single gas-phase pair of neutral Mg and Re atoms, lowest electronic state found, interaction energy divided by the bare nuclear Coulomb repulsion by scalar-relativistic r2SCAN (remark: not checked against measurements) → Coulomb screening function at an internuclear distance of 0.6 Å 0.0331, Coulomb screening function at an internuclear distance of 0.7 Å 0.0226, Coulomb screening function at an internuclear distance of 0.8 Å 0.0161
an isolated pair of neutral Ne and Se atoms, lowest electronic state found, the interaction energy over the bare nuclei's repulsion by scalar-relativistic r2SCAN (remark: not checked against measurements) → Coulomb screening function at an internuclear distance of 0.15 Å 0.345, Coulomb screening function at an internuclear distance of 0.2 Å 0.267, Coulomb screening function at an internuclear distance of 0.25 Å 0.213, Coulomb screening function at an internuclear distance of 0.3 Å 0.168, Coulomb screening function at an internuclear distance of 0.35 Å 0.133, Coulomb screening function at an internuclear distance of 0.4 Å 0.106
an isolated pair of neutral Cu and Os atoms, lowest electronic state found, the interaction energy over the bare nuclei's repulsion by scalar-relativistic r2SCAN (remark: not checked against measurements; lacks spin-orbit coupling, which matters here) → Coulomb screening function at an internuclear distance of 1 Å 0.00476, Coulomb screening function at an internuclear distance of 1.1 Å 0.00320, Coulomb screening function at an internuclear distance of 1.2 Å 0.00214, Coulomb screening function at an internuclear distance of 1.3 Å 0.00143, Coulomb screening function at an internuclear distance of 1.4 Å 0.000947, Coulomb screening function at an internuclear distance of 1.5 Å 0.000603
single gas-phase pair of neutral Nb and Os atoms, lowest electronic state found, interaction energy divided by the bare nuclear Coulomb repulsion by scalar-relativistic r2SCAN (remark: not checked against measurements) → Coulomb screening function at an internuclear distance of 0.35 Å 0.0815, Coulomb screening function at an internuclear distance of 0.4 Å 0.0639, Coulomb screening function at an internuclear distance of 0.45 Å 0.0503, Coulomb screening function at an internuclear distance of 0.5 Å 0.0394, Coulomb screening function at an internuclear distance of 0.6 Å 0.0252, Coulomb screening function at an internuclear distance of 0.7 Å 0.0168
an isolated pair of neutral Tc atoms, lowest electronic state found, the interaction energy over the bare nuclei's repulsion by scalar-relativistic r2SCAN (remark: not checked against measurements) → Coulomb screening function at an internuclear distance of 0.7 Å 0.0235, Coulomb screening function at an internuclear distance of 0.8 Å 0.0158, Coulomb screening function at an internuclear distance of 0.9 Å 0.0103
single gas-phase pair of neutral Mg and Sc atoms, lowest electronic state found, interaction energy divided by the bare nuclear Coulomb repulsion by scalar-relativistic r2SCAN (remark: not checked against measurements) → Coulomb screening function at an internuclear distance of 1 Å 0.0196, Coulomb screening function at an internuclear distance of 1.1 Å 0.0145, Coulomb screening function at an internuclear distance of 1.2 Å 0.0106, Coulomb screening function at an internuclear distance of 1.3 Å 0.00781, Coulomb screening function at an internuclear distance of 1.4 Å 0.00584, Coulomb screening function at an internuclear distance of 1.5 Å 0.00447
single gas-phase pair of neutral Be and F atoms, lowest electronic state found, interaction energy divided by the bare nuclear Coulomb repulsion by scalar-relativistic r2SCAN (remark: not checked against measurements) → Coulomb screening function at an internuclear distance of 0.6 Å 0.0801, Coulomb screening function at an internuclear distance of 0.7 Å 0.0481, Coulomb screening function at an internuclear distance of 0.8 Å 0.0248, Coulomb screening function at an internuclear distance of 0.9 Å 0.00880, Coulomb screening function at an internuclear distance of 1 Å -0.00186, Coulomb screening function at an internuclear distance of 1.1 Å -0.00878
single gas-phase pair of neutral Si and Zr atoms, lowest electronic state found, interaction energy divided by the bare nuclear Coulomb repulsion by scalar-relativistic r2SCAN (remark: not checked against measurements; r2SCAN's free Zr atom has a configuration that isn't the lowest in CCSD(T)) → Coulomb screening function at an internuclear distance of 1.5 Å 0.00209, Coulomb screening function at an internuclear distance of 1.6 Å 0.00127, Coulomb screening function at an internuclear distance of 1.8 Å 0.000152, Coulomb screening function at an internuclear distance of 2 Å -0.000442, Coulomb screening function at an internuclear distance of 2.2 Å -0.000697